Calculated properties

tetragonal Br7 N8 Nb1 S1 Ti7 (#99) (wavelength: 850, thickness: 1500, diameter: 30, bias: 3, gap: HSE06, bands: hse06) was studied in a photodiode's simulation (drift-diffusion, with HSE06's gap and carriers and r2SCAN's spectrum), where its QE at 850 nm equals 93 % and its saturation photocurrent per unit area equals 1483.9 A/cm².